{"compound": "intermetallic CoPt3", "space_group": "#12", "system": "ε_biax = +1.2% in the (001) plane", "method": "PET-OMat-S (machine-learned potential)", "energy relative to the unstrained cell [meV/atom]": 3.839, "mean in-plane stress, positive in tension [GPa]": 3.450}
{"compound": "Ti2W4CN5", "space_group": "P3m1", "method": "PET-OMat-S (machine-learned potential)", "shear modulus (Hill average) [GPa]": 167.8, "Young's modulus (Hill average) [GPa]": 427.8, "elastic constant C11 [GPa]": 578.4, "elastic constant C12 [GPa]": 173.5, "elastic constant C13 [GPa]": 180.4, "elastic constant C33 [GPa]": 631.3}
{"compound": "NaBaLaCl6 (sodium barium lanthanum chloride)", "space_group": "#143", "method": "PBEsol", "static dielectric constant": 9.5}
{"compound": "NiSi2 (nickel silicide)", "space_group": "#225", "system": "ε_biax = +1.2% in the (111) plane", "method": "HSE06", "remark": "without LO-TO splitting", "highest zone-center phonon frequency [cm⁻¹]": 337}
{"compound": "NiB2 (nickel boride)", "space_group": "#194", "method": "HSE06", "remark": "without LO-TO splitting", "highest zone-center phonon frequency [cm⁻¹]": 647}
{"compound": "FrRbAg2Te2 (francium rubidium silver telluride)", "space_group": "#164", "system": "at 1.5 gigapascals", "method": "HISS", "remark": "without LO-TO splitting", "highest zone-center phonon frequency [cm⁻¹]": 144}
{"compound": "TiMnRhGe", "space_group": "F-43m", "system": "-0.8% biaxial strain in the (001) plane", "method": "LDA", "remark": "without LO-TO splitting", "highest zone-center phonon frequency [cm⁻¹]": 275}
{"compound": "InSnSb (indium tin antimonide)", "space_group": "#156", "method": "HSE06", "elastic constant C13 [GPa]": 26.96, "elastic constant C33 [GPa]": 54.66, "elastic constant C44 [GPa]": 27.51, "Poisson's ratio (Hill average)": 0.238, "longitudinal speed of sound in a polycrystal [km/s]": 3.181, "transverse speed of sound in a polycrystal [km/s]": 1.865}
{"compound": "LaPbO2Br", "space_group": "#107", "system": "ε_biax = +2% in the (001) plane", "method": "r2SCAN", "lowest optical phonon at the zone centre (negative if imaginary) [cm⁻¹]": 57.50, "mean electronic relative permittivity": 4.547, "long-wavelength refractive index (mean over directions)": 2.132, "birefringence (extraordinary less ordinary index)": -0.129}
{"compound": "intermetallic Zn2CoSn", "space_group": "#194", "method": "r2SCAN", "volume [Å³ per atom]": 15.6}
{"compound": "Sc2ZnTiO6 (scandium zinc titanium oxide)", "space_group": "#148", "method": "MS-B86bl", "formation energy [eV per atom]": -2.79}
{"compound": "intermetallic AgZr2Al", "space_group": "#123", "system": "cell parameters taken from MgZr2Al", "method": "HSE06", "density of states within about 0.2 eV of the Fermi level [states/eV per atom]": 0.747, "mean Fermi velocity [10⁵ m/s]": 5.226}